The Ge–Ge complex (Ge_Y–Ge_Y) in cubic Y2O3 (lowest-energy configuration for each charge state) was studied in HSE06 (remark: not checked against measurements), where its CTL (0/-2) referenced to the valence band edge, cell volume changed hydrostatically by -1.5% equals 4.266 eV, its CTL (0/-2) referenced to the valence band edge, cell volume changed hydrostatically by +1.5% equals 4.058 eV, its charge transition level ε(0/-2) relative to the VBM at -2% biaxial strain in the (001) plane, most favorable defect orientation equals 4.271 eV, its CTL (0/-2) from the valence band edge at -1% strain, [110] uniaxial loading, most favourable orientation equals 4.170 eV and its CTL (0/-2) from the valence band edge at +1% strain, [110] uniaxial loading, most favourable orientation equals 4.113 eV.
An O atom (in O2; bonded to O; accepting an H bond from N) of reacted O3 (split into H2NO (with NH2 from the slab, with no bond to the surface) and O2 (on Si)) on α-cristobalite SiO2(101) with 4.9 NH2 per nm² (coverage 0.61 per nm²) was studied in r2SCAN ΔSCF on r2SCAN+rVV10 geometries (remark: not checked against measurements; one of several forms of this termination; the surface is metastable, as it has a lower form; other products may be lower), where its initial-state part of the O 1s shift (relative to O bonded to 2 O in gaseous O3) equals -7.45 eV.
Within r²SCAN, BaZrO3 [Pm-3m] (cubic perovskite structure, in tension along [100], other stresses relaxed) (remark: past the first instability in r2SCAN) is found to have a true tensile stress at 5% strain of 11.0 GPa, a true tensile stress at 7.5% strain of 14.7 GPa, a true tensile stress at 10% strain of 17.3 GPa, a true tensile stress at 12.5% strain of 19.3 GPa, a true tensile stress at 15% strain of 20.6 GPa and a true tensile stress at 17.5% strain of 21.4 GPa.
an isolated Mn adatom at the A step of stepped Ir(111) (square microfacet) was studied in r2SCAN+rVV10, where its step attachment energy at the ascending step edge, relative to the terrace (negative if bound to the step) equals -1.155 eV.
cyclo[CCHCHCHCHCH] adsorbate on the Si/Ti-terminated (131) surface of C54-phase TiSi2 (axis setting a < b < c) was studied in rev-vdW-DF2, where its shortest C-Si distance (adsorbate C, surface Si) equals 1.90 Å, its shortest C-Ti distance (adsorbate C, surface Ti) equals 2.28 Å and its maximum C-C bond length within the adsorbate equals 1.44 Å.
a short-circuited WSi2(001)/Hf0.5Zr0.5O2(001)/WSi2(001) capacitor with a ferroelectric Pca2_1 film and Si-terminated electrodes (8 cation planes thick, ordered alloy, tetragonal WSi2 strained to fit the film, abrupt single-domain model, polarization counted from cubic fluorite) was studied in r2SCAN+rVV10 (remark: not checked against measurements), where its electric field in the film perpendicular to the interfaces (positive in the polarisation direction) equals 5.2 MV/cm.
An O atom (bonded to 2 Ga and 1 Zn; 3.31 Å from the defect) at an O vacancy holding two H (charge 0; as two H on metals; the missing O was bonded to 2 Ga and 2 Zn; nearest metals Ga at 2.2 Å, Ga at 2.4 Å, Zn at 2.5 Å, Zn at 2.6 Å and Ga at 3.6 Å) in amorphous Ga-Zn oxide (Ga:Zn = 2:1) was studied in HSE06 on r2SCAN geometries (remark: such values missed their lab check; a learned potential made the glass), where its ¹⁷O quadrupole coupling constant (C_Q) equals 5.04 MHz.
Al-site Tc (Tc_Al) in AlN (spin state with total moment 0 μB for defect charge 0 and 1 μB for defect charge -1, metastable form of the defect at charge -1) was studied in HISS (remark: such barriers missed their lab check, and real ones can be far lower), where its Marcus barrier for electron capture in charge state 0 equals 0.33 eV.
Within HSE06-D3(BJ)//r2SCAN+rVV10, the reaction Hf* + 4 F* + 3 C2H6(g) → Hf vacancy + HfF(C2H5)3(g) + 3 HF(g) at a top Hf atom (originally bonded to 6 F) on HfF4(-111) slab (simulation cell with a 1.78 nm² cross-section parallel to the surface) (remark: r2SCAN+rVV10 missed its lab check on which materials etch) is found to have an overall energy of reaction per atom etched of 9.93 eV.
The band of the Ge-Si stretch of SiH3 bonded to Ge (one mode per cell) at the reacting site after the step SiH4(g) → SiH3* + H* (at neighbouring atoms of two dimers in one row (bare Si and bare Ge)) on bare silicon (001) surface with a 2×1 reconstruction (cell covering 2.4 square nanometres) was studied in rev-vdW-DF2 (remark: the product may have lower forms), where its average interatomic distance in the bonds that stretch equals 2.387 Å.
Within r2SCAN+rVV10, a top Co atom (originally bonded to 5 F) carrying 2 acac (the surface has 2 F fewer) on CoF2(110) slab (simulation cell with a 1.25 nm² cross-section parallel to the surface) (remark: crowded by its periodic images) is found to have a q_Bader(Co) of 1.50 e, an overall QTAIM (Bader) charge of the ligands of -1.36 e, a distance the Co atom is displaced outwards of 0.20 Å, a bond length from the Co atom to its nearest bonded surface atom of 2.03 Å and a number of unbroken bonds between the Co atom and the surface of 4.
The Si–Cl complex (Si_Al–Cl_O) in α-Al2O3 (charge +1, spin 1/2, about C1 symmetry, nucleus: Al with 5 O at 1.78 to 2.01 Å and 1 Cl at 2.12 Å, 4.1 Å from the atom with the most spin) was studied in r2SCAN on HSE06 geometries (remark: this charge is never the stable one), where its quadrupole coupling constant C_Q(²⁷Al) equals -5.33 MHz and its net unpaired spin inside the atomic Voronoi polyhedron equals 0.010 electrons.
The reaction O-H* + Ta(NMe2)5 → O-Ta(NMe2)4* + HNMe2 (first ligand exchange) on hydroxylated β-Ga2O3(010), with 5.8 terminal OH and 5.8 bridging OH per nm² (1.37 nm² cell) was studied in transition-state theory on HSE06-D3(BJ)//r2SCAN+rVV10 (remark: r2SCAN+rVV10 missed its lab check on barriers), where its log₁₀ of the first-order rate constant for reaction from the adsorbed state, in s⁻¹, at 100 °C equals 7.0, its log₁₀ of the first-order rate constant for reaction from the adsorbed state, in s⁻¹, at 200 °C equals 8.0, its log₁₀ of the first-order rate constant for reaction from the adsorbed state, in s⁻¹, at 300 °C equals 8.7 and its log₁₀ of the first-order rate constant for reaction from the adsorbed state, in s⁻¹, at 400 °C equals 9.2.
Within RPBE on rescaled r2SCAN geometries, a free-standing (010) slab, 1.45 nm thick, of orthorhombic TiSi [Pnma] (number of atomic layers N = 8) (remark: this method missed its lab check on elements' work functions) is found to have a work function Φ of 3.82 eV.
Rh(EtCp)(cod) adsorbed on Rh(111) precovered with 7.6 O per nm² (1.57 nm² cell, cod: 1,5-cyclooctadiene) was studied in rev-vdW-DF2 (remark: includes a transfer of charge that depends on the cell, and is probably overstated; the layer has a lower arrangement that the search missed; the search may have missed a lower arrangement of the layer), where its Bader net charge Q_ads equals 0.60 e, its ΔWF on adsorption equals -1.75 eV and its highest harmonic vibrational frequency of the adsorbate equals 3151 cm⁻¹.
Within r²SCAN, an O atom (bonded to 1 Ga and 2 Zn; 3.62 Å from the defect) at an O vacancy (charge +2; the missing O was bonded to 1 Ga and 2 Zn; nearest metals Zn at 2.1 Å, Zn at 2.1 Å, Ga at 2.5 Å, Zn at 2.9 Å and Zn at 3.3 Å) in a-Ga-Zn-O (cation ratio Ga:Zn = 1:2) (remark: such values missed their lab check; a learned potential made the glass; includes a lasting rearrangement of the glass) is found to have a ¹⁷O quadrupole coupling constant (C_Q) of 4.68 MHz and a quadrupole asymmetry parameter η of 0.72.
Within ωB97M-V//ωB97X-D3(BJ), the gas-phase dissociation Si(OMe)3(Me-amd) → Si(OMe)2(Me-amd) + OCH3 (Me-amd: N,N'-dimethylacetamidinato) (remark: not checked against measurements) is found to have a bond strength (BDE, 0 K) of 4.71 eV.
Within LAK on r2SCAN geometries, an O atom (bonded to 3 In; 3.89 Å from the defect) at interstitial H (charge -1; as H on metal; nearest metals In at 1.8 Å, In at 1.9 Å, In at 2.9 Å, In at 3.2 Å and In at 3.3 Å) in a-In-Ga-O (cation ratio In:Ga = 3:1) (remark: such values missed their lab check; a learned potential made the glass; usually not the lowest form at this charge) is found to have a ¹⁷O quadrupole coupling constant (C_Q) of 4.36 MHz.
Within HISS, an O vacancy with added 2 F near the interface of orthorhombic HfO2(100) on amorphous SiO2 (0.3 Å into the orthorhombic HfO2 from interface 1) (remark: one site in one model; a metastable level in HSE06; involves a charge at which the stack's own anions bond to each other; the same calculation in HSE06 missed its lab check) is found to have an ε(+2/+1) − E_VBM (orthorhombic HfO2) of 2.35 eV.
Within PBEsol on HSE06 geometries, the Ti–F complex (Ti_Hf–F_O) in o-HfO2 [Pca21] (charge 0, spin 1/2, on the O site with 3 Hf at a mean 2.10 Å, about C1 symmetry, nucleus: Hf with 7 O at 2.04 to 2.23 Å, 3.33 Å from the atom with the most spin) (remark: hardly checked against measurements for such a metal; the electron may be partly the host's own; the isotropic part lacks core polarization) is found to have a Hf-177 isotropic HFCC of 14.1 MHz and a dipolar ¹⁷⁷Hf hyperfine coupling constant T (A∥ = a_iso + 2T) of -0.28 MHz.
Within r2SCAN molecular dynamics, the recoil ejection of CuI from the surface of copper (111) (clean starting surface, added iodine coverage 6.1 nm⁻²) (CuI kicked as a unit along the outward surface normal, shared ligands included, bound by 9 Cu-Cu and 2 I-Cu bonds, Cu 2.22 Å below the topmost atom, 0.66 nm² supercell, T = 0 K, one 5.973 eV recoil trajectory) is found to have an E_k of CuI normal to the surface (t = 23.03 fs) of 5.38 eV, an E_k of CuI normal to the surface (t = 46.46 fs) of 4.63 eV, an E_k of CuI normal to the surface (t = 66.68 fs) of 4.05 eV, an E_k of CuI normal to the surface (t = 92.21 fs) of 3.36 eV, an E_k of CuI normal to the surface (t = 125.94 fs) of 2.65 eV and an E_k of CuI normal to the surface (t = 153.1 fs) of 2.26 eV.
Within r2SCAN-D4//ωB97X-D3(BJ), the gas-phase dissociative ionization e⁻ + NbCl5(NHMe2) → NbCl4(NHMe2)⁺ + Cl + 2 e⁻ (remark: not checked against measurements) is found to have a thermochemical threshold at 0 K of 10.14 eV.
a shorted capacitor of polar (Pca21) Hf0.5Zr0.5O2 (111) between Rh(111) electrodes (6 cation planes thick, ordered alloy, fcc Rh strained to fit the film, abrupt single-domain model, polarization counted from cubic fluorite, with 1/2 O removed and 1/2 N added for each outermost cation at its top interface, polarized away from the top interface) was studied in PBEsol on r2SCAN+rVV10 geometries (remark: not checked against measurements; includes any change in the interface's reconstruction), where its energy change from the stoichiometric interface (relative to O2 and N2 at 0 K, uncorrected) equals 2.20 eV per O replaced.
An O atom (bonded to 4 Zn; 2.82 Å from the defect) at interstitial H (charge -1; as H on metal; nearest metals Zn at 1.6 Å, Zn at 1.7 Å, Zn at 2.8 Å, Zn at 2.8 Å and Ga at 2.9 Å) in amorphous In-Ga-Zn oxide (In:Ga:Zn = 1:3:6) was studied in r²SCAN (remark: such values missed their lab check; a learned potential made the glass; usually not the lowest form at this charge; includes a lasting rearrangement of the glass), where its ¹⁷O quadrupole coupling constant (C_Q) equals 3.77 MHz and its quadrupole asymmetry parameter η equals 0.17.
Within LDA, ZrO2 + 3.12 at.% La + 3.12 at.% V (cation basis), orthorhombic Pbca, antipolar (relaxed lattice parameters and positions (zero stress), one Zr30LaVO64 SQS, no configurational averaging) (remark: not checked against measurements) is found to have a ΔE vs. Pca2_1 of -11.8 meV per formula unit.
Within optB86b-vdW on r2SCAN geometries, W-site Sc (Sc_W) in trigonal W2C [P-31m] (element-rich limits at μ_i = μ_i(pure element) or where a vacancy formation energy reaches zero, other compounds neglected) (remark: not checked against measurements) is found to have a solution energy of Sc under W-rich conditions, relative to bulk Sc of -1.58 eV and a solution energy of Sc under C-rich conditions, relative to bulk Sc of -1.66 eV.
A C atom (bonded to H and 2 C; one of 4 alike) of adsorbed MgCp2 (with a ligand detached from its metal) on bare NiAl(110) (coverage 1.08 per nm²) was studied in r2SCAN+rVV10 (remark: partly dissociated, with a bond stretched by over 18%), where its C–H bond length equals 1.08 Å, its smallest bonded C–C distance equals 1.40 Å, its C-C bond length (max) equals 1.45 Å and its height along the surface normal, measured from the adsorbate-free slab's topmost heavy atom equals 2.4 Å.
H interstitial in amorphous In-Ga-O (In:Ga = 2:1) (mean value over the sites) was studied in HSE06 (relaxed in HSE06) + transition-state theory with r2SCAN prefactors (remark: a learned potential made the glass; not checked against measurements; in r2SCAN it would probably ionise first at some sites; leaves out hops that are too fast for the theory, which lowers the mean), where its log10 rate constant (s⁻¹) at 400 °C for M–H → M′–H transfer over the lowest barrier, q = -1 equals 7.2.
a single Mn atom adsorbed on Ru(0001) at a biaxial strain of −3% was studied in r2SCAN+rVV10 (remark: not checked against measurements), where its adatom migration barrier for hopping in the most favorable direction equals 0.117 eV.
Within LDA, wz-GaN:Li,Ta with 16.7% Li and 16.7% Ta as percentages of all cation sites (σ = 0, monodomain, single SQS configuration, Ga32Li8Ta8N48) (remark: the same calculation in r2SCAN+rVV10 missed its lab check; the gap is narrow, which makes responses unsure; functionals disagree widely) is found to have a piezoelectric charge coefficient (d33) of 12.4 pm/V and a film piezoelectric modulus d33,f under substrate clamping, along c of 8.42 pm/V.
Os on Sn's site in rutile SnO2 [P42/mnm] (in its lowest form at each charge) was studied in HSE06 (remark: not checked against measurements), where its P_min (q = +2, E_F at VBM), lowest principal value of the elastic dipole tensor P_ij (P > 0 for expansion) equals -7.8 eV, its intermediate principal value of the elastic dipole tensor (positive = expansive) for charge state +2, Fermi level at the VBM equals -7.6 eV and its highest elastic dipole principal value for the defect with charge +2, Fermi level at the top of the valence band (expansion positive) equals -1.3 eV.
Br/W(110) with 10.6 Br atoms nm⁻² adsorbed on the originally clean surface (simulation cell with a 0.85 nm² cross-section parallel to the surface) was studied in r2SCAN+rVV10, where its initial-state mean Bader charge of the surface tungsten atoms that go on to bond 2 added Br equals -0.07 e, its final-state mean Bader charge of surface tungsten bonded to 2 added Br equals 0.30 e, its d_bb(W–W), mean over intact back bonds, before modification, surface W bonded to 2 added Br equals 2.717 Å and its d_bb(W–W), mean over intact back bonds, after modification, surface W bonded to 2 added Br equals 2.727 Å.